Computed values

formula	space group	system	functional	remark	result
GaAl2Sb3	Imm2	-	DFT (r2SCAN)	-	formation energy -0.3 eV per atom
ScHfGa6	P4/mmm	-	DFT (PBEsol)	-	volume 17 Å³ per atom
BeZn3S4	P-43m	-	hybrid DFT (HSE06)	doubtful: it includes the strain energy of another functional's geometry	formation energy -1.0 eV per atom
TiIr2Ga	I4/mmm	-	DFT (r2SCAN)	-	lattice constant a 4.077 Å; lattice constant c 6.885 Å; density 14.57 g/cm³; mean distance to the nearest neighbour 2.668 Å
I2Br	C2	-	DFT (LDA)	doubtful: it relaxed to a cell whose proportions differ from the given one's by over 8%	volume 36 Å³ per atom
ordered BeSe0.5Te0.5	I-42d	under biaxial strain of +2.25% in the (100) plane, other dimensions fixed	B3PW91	-	computed band gap 3.4 eV
WIrRh2	Cmcm	-	optB86b-vdW	-	density of states within about 0.4 eV of the Fermi level 0.698 states/eV per atom; energy of mixing from WIr3 and WRh3 in the P63/mmc structure -7.988 meV/atom
Cu2In4SbAsTe4	C222	-	hybrid DFT (HSE06)	-	computed smallest direct gap 0.600 eV; hole mass (harmonic mean over directions) 0.129 m_e